Computed values

## GaAs, N-Mg pair (N_As–Mg_Ga), -1 charge state, C_3v configuration
RPBE at r²SCAN's lattice results
mean bond length d_N–Ga from the defect N to its 3 nearest Ga atoms (64-atom host supercell, 1×1×1 k-mesh): 2.031 Å
d(Mg–N) at the defect (64-atom host supercell, 1 k-point): 2.101 Å